{"formula": "amorphous SiO2 surface with a coverage of 4.1 OH/nm²", "case": "etch step (*O)2Si(OH)2 + H3PO4(g) → (*O)Si(OH)2(OPO(OH)2) + *OH (H3PO4 breaking the Si-O back bond; once the site has reacted with 1 H2O), at the Si atom initially coordinated to four O atoms at 1.61, 1.63, 1.63 and 1.63 Å, breaking the 1.63 Å bond, 1.45 nm² supercell", "xc": "HSE06-D3(BJ)//r2SCAN+rVV10 with a CCSD(T) cluster correction", "remark": "not checked against measurements; one patch of a glass that a learned potential made; one site of one small amorphous model; the surface is metastable, as it has a lower form", "adsorption energy before reaction (negative if bound) [eV]": -1.42, "reaction energy (from the separated reactants to the product) [eV]": -0.92}
{"formula": "amorphous Ta2O5 with a surface OH concentration of 4.7 per nm²", "case": "reaction O-H* + TiCl4 → O-TiCl3* + HCl (first ligand exchange), surface cell area 1.27 nm²", "xc": "r2SCAN+rVV10", "remark": "not checked against measurements; one patch of a glass that a learned potential made", "adsorption energy before reaction (negative if bound) [eV]": -1.23, "reaction energy (from the separated reactants to the separated products) [eV]": -0.62, "reaction energy (from the separated reactants to the separated products, at the best site found) [eV]": -0.94, "reaction energy (from the separated reactants to the adsorbed products, before desorption) [eV]": -1.10, "desorption energy of the gaseous product [eV]": 0.47}
{"formula": "H-covered Si(100)-(2×1) at 1 ML (one H per dimer atom)", "case": "reaction Si-H* + SiH(NMe2)3 → Si-SiH(NMe2)2* + HNMe2 (ligand exchange on a hydrogen-ended surface), surface cell area 1.18 nm²", "xc": "RPBE//r2SCAN+rVV10", "remark": "not checked against measurements", "adsorption energy before reaction (negative if bound) [eV]": 0.39, "reaction energy (from the separated reactants to the separated products) [eV]": 0.70, "reaction energy (from the separated reactants to the adsorbed products, before desorption) [eV]": 0.88, "desorption energy of the gaseous product [eV]": -0.18}
{"formula": "β-Si3N4(0001) surface with 6.0 NH2 and 6.0 NH groups per nm²", "case": "etch step (*N)2(*NH)Si(NH2) + HF(g) → (*N)2(*NH)SiF + NH3(g) (HF replacing NH2, with a neighbouring group of the surface as the proton's relay), surface unit cell of 1.50 nm²", "xc": "ωB97M-V//r2SCAN+rVV10 with a CCSD(T) cluster correction", "remark": "not checked against measurements", "adsorption energy before reaction (negative if bound) [eV]": -0.64, "reaction energy (from the separated reactants to the separated products) [eV]": -0.96, "reaction energy (from the separated reactants to the adsorbed products, before desorption) [eV]": -1.34, "desorption energy of the gaseous product [eV]": 0.39}
{"formula": "Si(110) surface with its remaining dangling bonds terminated by H", "case": "reaction AsH3(g) → AsH2* + H* (dissociative adsorption) at two bonded surface atoms (bare Ge and bare Ge), surface cell area 1.25 nm²", "xc": "HSE06-D3(BJ)//r2SCAN+rVV10 with a CCSD(T) cluster correction", "remark": "not checked against measurements", "adsorption energy before reaction (negative if bound) [eV]": -0.73, "reaction energy (from the separated reactants to the product) [eV]": -2.03}
{"formula": "OH/H-terminated Ge(100)-(2×1), one of each per dimer, with all OH groups on the same side of the dimer row", "case": "reaction O-H* + AlCl3 → O-AlCl2* + HCl (first ligand exchange), surface cell area 1.28 nm²", "xc": "r2SCAN+rVV10", "remark": "not checked against measurements", "adsorption energy before reaction (negative if bound) [eV]": -2.37, "reaction energy (from the separated reactants to the separated products) [eV]": -1.25, "reaction energy (from the separated reactants to the adsorbed products, before desorption) [eV]": -1.51, "desorption energy of the gaseous product [eV]": 0.26}
{"formula": "amorphous-phase Al2O3, θ(F) = 7.2 nm⁻²", "case": "ligand transfer F* + AlH(CH3)2 → H* + AlF(CH3)2, which hands H to a top Al atom (originally bonded to 2 O and 2 F), surface unit cell of 1.11 nm²", "xc": "RPBE//r2SCAN+rVV10", "remark": "not checked against measurements; one patch of a glass that a learned potential made; the surface is metastable, as it has a lower form", "adsorption energy before reaction (negative if bound) [eV]": -0.68, "reaction energy (from the separated reactants to the separated products) [eV]": -0.20}